RbPH2S4 (Fdd2) was studied in r²SCAN+rVV10, where its computed band gap equals 3.1 eV.
BaSrPt (Pnma) (treated as non-magnetic) was studied in r²SCAN, where its volume equals 38 Å³/atom.
Within HSE06+D3, ZrCl4 (zirconium tetrachloride) (P2/c) is found to have a magnetic moment of 0.0 μB/atom.
InAlS2 (I4/mcm) was studied in r²SCAN+rVV10, where its volume equals 23 Å³/atom.